Computed values

According to DFT-r2SCAN, rhombohedral In2 O6 Zn3 [R3m, #160] ((0001) plane strained biaxially by -1.5%) has an energy relative to the unstrained cell of 5.722 meV/atom and a mean in-plane stress, positive in tension of -4.939 GPa.
According to WC, rhombohedral As1 H1 Sr1 [R3m, #160] has a hole mass (harmonic mean over directions) of 0.233 m_e.
According to MACE-MPA-0 (machine-learned potential), WCrN [P4/nmm] has a shear modulus (Hill average) of 73.13 GPa, a Young's modulus (Hill average) of 198.8 GPa, an elastic constant C11 of 461.7 GPa, an elastic constant C12 of 293.3 GPa, an elastic constant C13 of 151.3 GPa and an elastic constant C33 of 232.4 GPa.
According to mBEEF, L21 TaFe2Al ((110) plane strained biaxially by +0.8%) has a volume of 13 Å³/atom.